* SmPtGe (Pnma): r2SCAN formation energy -1.2 eV per atom
* CuGaCl4 (P-42c): r2SCAN formation energy -1.1 eV per atom